Calculated properties

Compound; Space group; Theory; Net moment [μB per atom]
RbPt₃In₅Ga; Pmmn, no. 59; r2SCAN+rVV10; 0.00
Li4Ir7As6; Im-3m; r²SCAN; 0.00
WNi6In; P-3m1; r²SCAN; 0.00
Na₂ScInS₄; R3̄m, no. 166; r2SCAN+rVV10; 0.00